Simulation summary

We ran PBEsol0 on Ca2 H2 Te1 in I4/mmm and found that its computed smallest direct gap is 3.187 eV.